First-principles data

With HSE06, we obtain for CoSn4 [No. 142] (remark: doubtful: it includes the strain energy of another functional's geometry) an E_form of 0.10 eV per atom. With LDA, we obtain for InSiS3 [P-31m] an E_form of -0.69 eV per atom. Calculations on SrCa5Ga4P8 [C2] with PBEsol yield an E_form of -0.88 eV per atom. With r2SCAN, we obtain for Y2NiIn [No. 123] an E_form of -0.49 eV per atom. With HSE06, we obtain for nickel diselenide [No. 141] (remark: doubtful: it includes the strain energy of another functional's geometry) an E_form of -0.30 eV per atom. Experiment gives NiSe2 (Pa-3) a formation enthalpy of -108.78 kJ/mol. Calculations on La3Al2Ge4 [C2/m] with PET-OMAD-S (machine-learned potential) yield an E_form of -0.68 eV per atom. Calculations on TaNb2Ge6 [No. 21] with WC yield an E_form of -0.40 eV per atom. With HSE06, we obtain for BaLa2Co [No. 164] (remark: doubtful: it includes the strain energy of another functional's geometry) an E_form of 0.11 eV per atom. With HSE06, we obtain for CoPdP [No. 129] (remark: doubtful: it includes the strain energy of another functional's geometry) an E_form of -0.53 eV per atom. With MS-B86bl, we obtain for CaTi2N3 [No. 71] (remark: doubtful: it includes the strain energy of another functional's geometry) an E_form of -1.39 eV per atom. Calculations on TaW4Al6 [No. 38] with PET-OMAD-S (machine-learned potential) yield an E_form of 0.01 eV per atom. Calculations on MgScGa [P63/mmc] with optB88-vdW (remark: doubtful: it includes the strain energy of another functional's geometry) yield an E_form of -0.44 eV per atom. With LDA, we obtain for Ga3Al2P4Sb [R3m] (remark: doubtful: it includes the strain energy of another functional's geometry) an E_form of -0.40 eV per atom. With PBEsol, we obtain for In5GaAl2N2P6 [Cm] an E_form of -0.19 eV per atom. With r2SCAN+D3(BJ)-ATM+SOC, we obtain for Hf2TiMoN2 [No. 38] an E_form of -1.18 eV per atom. Calculations on Zn4CuNiSe8 [No. 216] with PET-OMat-S (machine-learned potential) yield an E_form of -0.22 eV per atom.